DFT results

Formula; Symmetry; System; Theory; Calculated electronic band gap [eV]; experiment
AlBaGa3(100) slab; I4mm; 11.4 Å thick film; hybrid DFT (HSE06); 0.0; -
HfNiRhZn(100) slab; I-4m2; 10.1 Å thick film; r²SCAN+rVV10; 0.0; -
TaNbN2; P-62m; (10-10) surface, 14.6 Å film; DFT-PBEsol; 0.0; -
CO2Zr6; P-31m; -; N12; 0.0; -
Pd8Te; -; (110) film, about 12 Å thick, with Pt for the outermost Pd; hybrid DFT (HSE06); 0.0; -
AuSe3SrY(010) slab; P21/m; 8.2 Å thick film; optB88-vdW; 1.9; -
CdZn4O5; I-4; (100) surface, 14.7 Å film; r²SCAN+D4; 1.0; -
Zn2Cd3HgS4Se2; P1; -; sX-LDA; 1.4; -
Bi2Ni4Sb2Zr3; I-42m; -; hybrid DFT (HSE06); 0.6; -
Pb4Se4Sn3Te4Zn; C2/m; -; DFT (r2SCAN); 0.0; -
O6Pb2RuSr(001) slab; P21/c; 12.4 Å thick film; hybrid DFT (HSE06); 0.0; -
Cu2NiTi; -; thin film exposing the (010) face, slab thickness of about 8 Å, surface indexed in the ordered cell; DFT-PBEsol; 0.0; -
Fe3NiPt2(100) slab; C2/m; 12.8 Å thick film; hybrid DFT (HSE06); 0.0; -
NbTaW2(110) slab; Fm-3m; 4.5 Å thick film; HISS; 0.0; -
CsKS(100) slab; P4/nmm; 15.1 Å thick film; HSEsol; 2.5; -
Ta3MoAs3P; Cm; (010) surface, 8.4 Å film; mBEEF; 0.0; -
SrTe3(100) slab; P-421m; 15.5 Å thick film; DFT (LDA); 0.9; -
GeTe; P3m1; 2D sheet, 2-layer; hybrid DFT (HSE06); 1.3; bulk GeTe (amorphous): optical gap = 0.7 eV (amorphous)
AlCaZn3(100) slab; I4mm; 8.3 Å thick film; DFT (LDA); 0.0; -
Cl4Cs2F2Ge; I4/mmm; -; HSEsol+SOC; 4.7; -
VFeSb; P63/mmc; -; HISS; 0.0; -
Sn2Ta(11-20) slab; P6222; 6.2 Å thick film; hybrid DFT (HSE06); 0.0; -
Cr4Ru; I4/m; (100) surface, 6.4 Å film; HSE12s; 0.0; -
D022 Ni3W; -; -; PBEsol+DMFT; 0.0; -